Computed values

orthorhombic Cd<sub>3</sub>MgSe<sub>4</sub> (No. 65) by PET-OMat-S (machine-learned potential) => mean atomic volume 23.1 A^3/atom
Ti3VC2N2 (R-3m), -1.6% uniaxial strain along [0001] by PET-OMAD-S (machine-learned potential) => mean atomic volume 9.2 A^3/atom